When the reaction N-Zr(C5H5)(NMe2)2* + NH3 + NH3 → N-Zr(C5H5)(NH2)(NMe2)* + HNMe2 + NH3 (co-reactant's ligand exchange; following N-H* + ZrCp(NMe2)3 → N-Zr(C5H5)(NMe2)2* + HNMe2; the grafted Zr is bonded to one NH of the surface) on β-Si3N4(0001) with respective NH2 and NH surface densities of 6.0 and 6.0 nm⁻² (1.50 nm² cell) is calculated with transition-state theory on HSE06-D3(BJ)//r2SCAN+rVV10 with a ωB97M-V cluster correction (remark: r2SCAN+rVV10 missed its lab check on barriers), the log10 of the rate constant of crossing the barrier in s⁻¹ (from the adsorbed state, 100 °C) is 1.4, the log10 of the rate constant of crossing the barrier in s⁻¹ (from the adsorbed state, 200 °C) is 3.5, the log10 of the rate constant of crossing the barrier in s⁻¹ (from the adsorbed state, 300 °C) is 4.9 and the log10 of the rate constant of crossing the barrier in s⁻¹ (from the adsorbed state, 400 °C) is 5.8.

When the reaction O-SiH2(NHtBu)* + NH3 → O-SiH(NH2)(NHtBu)* + H2 (co-reactant's ligand exchange; following O-H* + SiH2(NHtBu)2 → O-SiH2(NHtBu)* + tBuNH2; the grafted Si is bonded to one O of the surface) on α-cristobalite SiO2(101) with a single-silanol density of 4.9 nm⁻² (1.63 nm² cell) is calculated with transition-state theory on HSE06-D3(BJ)//r2SCAN+rVV10 with a ωB97M-V cluster correction (remark: r2SCAN+rVV10 missed its lab check on barriers; a higher saddle may lie on the way), the log10 of the rate constant of crossing the barrier in s⁻¹ (from the adsorbed state, 300 °C) is -4.0 and the log10 of the rate constant of crossing the barrier in s⁻¹ (from the adsorbed state, 400 °C) is -1.8.

When the reaction O-AlMeCl* + H2O → O-AlCl(OH)* + CH4 (co-reactant's ligand exchange; following O-H* + AlMe2Cl → O-AlMeCl* + CH4; the grafted Al is bonded to two O and one OH of the surface) on monoclinic HfO2(001) bearing 7.6 bridging OH per nm² (hydroxylated) (1.06 nm² cell) is calculated with transition-state theory on HSE06-D3(BJ)//r2SCAN+rVV10 (remark: r2SCAN+rVV10 missed its lab check on barriers; the barrier may be largely the molecule's release from another site), the log10 of the rate constant of crossing the barrier in s⁻¹ (from the adsorbed state, 400 °C) is 5.2.

When the reaction H* + H* → H2(g) (recombinative desorption) at neighbouring atoms of two dimers in one row (Ge-H and Sn-H) on H-covered Ge(001)-2×1 (2.56 nm² cell) is calculated with transition-state theory on HSE06-D3(BJ)//r2SCAN+rVV10 (remark: r2SCAN+rVV10 missed its lab check on barriers), the log10 of the rate constant of crossing the barrier in s⁻¹ (300 °C) is 0.9, the log10 of the rate constant of crossing the barrier in s⁻¹ (400 °C) is 2.7 and the log10 of the rate constant of crossing the barrier in s⁻¹ (500 °C) is 4.1.

We ran transition-state theory on RPBE//r2SCAN+rVV10 on the reaction Me* + H* → CH4 (ligand's removal by adsorbed hydrogen; following CH4 → Me* + H*) on bare Pt(111) (1.07 nm² cell) (remark: not checked against measurements; its electronic state is in doubt) and found that its log10 of the rate constant of crossing the barrier in s⁻¹ (100 °C) is 2.4, its log10 of the rate constant of crossing the barrier in s⁻¹ (200 °C) is 4.7, its log10 of the rate constant of crossing the barrier in s⁻¹ (300 °C) is 6.2 and its log10 of the rate constant of crossing the barrier in s⁻¹ (400 °C) is 7.3.

When the reaction C2H5* + H* → C2H6(g) (recombinative desorption) at two bonded surface atoms (In-C2H5 and N-H) on otherwise uncovered (10-10) surface of InN (1.61 nm² cell) is calculated with transition-state theory on RPBE//r2SCAN+rVV10 (remark: r2SCAN+rVV10 missed its lab check on barriers), the log10 of the rate constant of crossing the barrier in s⁻¹ (400 °C) is -3.2, the log10 of the rate constant of crossing the barrier in s⁻¹ (550 °C) is -0.2 and the log10 of the rate constant of crossing the barrier in s⁻¹ (700 °C) is 1.9.

We ran transition-state theory on HSE06-D3(BJ)//r2SCAN+rVV10 with a ωB97M-V cluster correction on the etch step (*Ge)GeF3 + Br(g) → *Ge• + GeBrF3(g) (Br• breaking the last Ge-Ge back bond; once the site has reacted with 2 F2) on Ge(110) with every top Ge atom bearing a single F (1.36 nm² cell) (remark: r2SCAN+rVV10 missed its lab check on barriers; semilocal DFT tends to lower or remove radicals' barriers) and found that its log10 of the rate constant of crossing the barrier in s⁻¹ (from the adsorbed state, 25 °C) is 5.5 and its log10 of the rate constant of crossing the barrier in s⁻¹ (from the adsorbed state, 250 °C) is 8.4.

We ran transition-state theory on HSE06-D3(BJ)//r2SCAN+rVV10 on the ligand transfer Cl* + H(Me2amd) → Me2amd* + HCl (Me2amd = N,N'-dimethylacetamidinate), which hands Me2amd to the added Co atom (originally bonded to 4 Cl) on CoCl2(10-14) with one added CoCl2 unit (1.49 nm² cell) (remark: r2SCAN+rVV10 missed its lab check on barriers; the products lie above the transition state) and found that its log10 of the rate constant of crossing the barrier in s⁻¹ (from the adsorbed state, 150 °C) is -4.5, its log10 of the rate constant of crossing the barrier in s⁻¹ (from the adsorbed state, 250 °C) is -0.9 and its log10 of the rate constant of crossing the barrier in s⁻¹ (from the adsorbed state, 350 °C) is 1.6.

When the ligand transfer F* + TiCl4 → Cl* + TiFCl3, which hands Cl to the added Al atom (originally bonded to 5 F; already with 2 Cl in place of as many F) on α-AlF3(01-12) with a single AlF3 ad-unit (1.92 nm² cell) is calculated with transition-state theory on HSE06-D3(BJ)//r2SCAN+rVV10 (remark: r2SCAN+rVV10 missed its lab check on barriers; a higher saddle may lie on the way; a lower path may exist; other bonds change too; the barrier may be largely the molecule's release from another site; the products lie above the transition state), the log10 of the rate constant of crossing the barrier in s⁻¹ (from the adsorbed state, 150 °C) is 3.8, the log10 of the rate constant of crossing the barrier in s⁻¹ (from the adsorbed state, 250 °C) is 5.6 and the log10 of the rate constant of crossing the barrier in s⁻¹ (from the adsorbed state, 350 °C) is 6.8.

When the reaction OH* + NH3 → NH2* + H2O (surface group's replacement) on hydroxylated β-Ga2O3(010), with 5.8 terminal OH and 5.8 bridging OH per nm² (1.37 nm² cell) is calculated with transition-state theory on HSE06-D3(BJ)//r2SCAN+rVV10 (remark: not checked against measurements; the barrier may be largely the molecule's release from another site; the products lie above the transition state), the log10 of the rate constant of crossing the barrier in s⁻¹ (from the adsorbed state, 400 °C) is 6.0.

When the reaction H* + H* → H2(g) (recombinative desorption) at a threefold atom at the trench's edge and the dimer atom that it bears (In-H and As-H) on otherwise bare β2(2×4)-reconstructed InAs(001) surface (2.96 nm² cell) is calculated with transition-state theory on RPBE//r2SCAN+rVV10 (remark: r2SCAN+rVV10 missed its lab check on barriers), the log10 of the rate constant of crossing the barrier in s⁻¹ (400 °C) is 3.6, the log10 of the rate constant of crossing the barrier in s⁻¹ (550 °C) is 5.4 and the log10 of the rate constant of crossing the barrier in s⁻¹ (700 °C) is 6.6.

We ran transition-state theory on RPBE//r2SCAN+rVV10 on the reaction NH3 → NH2* + H* (dissociative adsorption) on bare Cu(110) (1.08 nm² cell) (remark: r2SCAN+rVV10 missed its lab check on barriers) and found that its log10 of the rate constant of crossing the barrier in s⁻¹ (from the adsorbed state, 400 °C) is 1.5.

When the reaction GeCl3* + H* → GeCl2* + HCl(g) (elimination from an adsorbed fragment; the group's Cl leaves with the other site's H, and its Ge atom bonds to that site) at two bonded surface atoms (Ge-GeCl3 and Ge-H) on otherwise H-covered Si(110) (1.25 nm² cell) is calculated with transition-state theory on RPBE//r2SCAN+rVV10 (remark: not checked against measurements; the saddle may be that of another motion), the log10 of the rate constant of crossing the barrier in s⁻¹ (400 °C) is 3.3, the log10 of the rate constant of crossing the barrier in s⁻¹ (600 °C) is 5.9, the log10 of the rate constant of crossing the barrier in s⁻¹ (800 °C) is 7.5 and the log10 of the rate constant of crossing the barrier in s⁻¹ (1000 °C) is 8.7.

When the reaction O-Sn(tBu)(NMe2)2* + H2O → O-Sn(tBu)(NMe2)(OH)* + HNMe2 (co-reactant's ligand exchange; following O-H* + Sn(tBu)(NMe2)3 → O-Sn(tBu)(NMe2)2* + HNMe2; the grafted Sn is bonded to one O of the surface) on hydroxylated cubic bixbyite In2O3(111) with 3.4 bridging OH groups per nm² (1.78 nm² cell) is calculated with transition-state theory on rev-vdW-DF2//r2SCAN+rVV10 (remark: r2SCAN+rVV10 missed its lab check on barriers; a higher saddle may lie on the way), the log10 of the rate constant of crossing the barrier in s⁻¹ (from the adsorbed state, 300 °C) is 4.7 and the log10 of the rate constant of crossing the barrier in s⁻¹ (from the adsorbed state, 400 °C) is 5.8.

We ran transition-state theory on rev-vdW-DF2//r2SCAN+rVV10 on the etch step *OH + *OH → *O + H2O(g) (H2O forming from OH and a neighbouring OH; once the site has reacted with 2 HBr) on pristine RuO2(110) surface (1.18 nm² cell) (remark: not checked against measurements; its electronic state is in doubt; r2SCAN+rVV10's magnetism here may be an artefact; the initial surface may have a lower form; the products lie above the transition state) and found that its log10 of the rate constant of crossing the barrier in s⁻¹ (25 °C) is -18.6, its log10 of the rate constant of crossing the barrier in s⁻¹ (250 °C) is -4.6 and its log10 of the rate constant of crossing the barrier in s⁻¹ (600 °C) is 2.8.

We ran transition-state theory on HSE06-D3(BJ)//r2SCAN+rVV10 with a ωB97M-V cluster correction on the etch step (*Si)2(*SiH)Si(NH2) + HBr(g) → (*Si)2SiBr(NH2) + *SiH2 (HBr breaking the Si-Si dimer bond) on slab of Si(100)-(2×1) with one NH2 and one H bonded to every dimer, NH2 lining one side of the row and H the other (1.18 nm² cell) (remark: r2SCAN+rVV10 missed its lab check on barriers; a higher saddle may lie on the way; a proton is already shared or passed in the adsorbed state) and found that its log10 of the rate constant of crossing the barrier in s⁻¹ (from the adsorbed state, 25 °C) is -11.5, its log10 of the rate constant of crossing the barrier in s⁻¹ (from the adsorbed state, 250 °C) is -0.7 and its log10 of the rate constant of crossing the barrier in s⁻¹ (from the adsorbed state, 600 °C) is 5.3.